Calculated properties

Ti3IrPdIn3 (P-6, hexagonal), Mo replacing Ti, site fraction 1/9 by LDA -> electronic DOS in a window of about ±0.4 eV centered on the Fermi energy 0.723 states/eV per atom
SnSi11 (Pm, monoclinic), B replacing Si (site 6 of 11), site fraction 1/22 by r²SCAN -> substitution energy E_sub 0.95 eV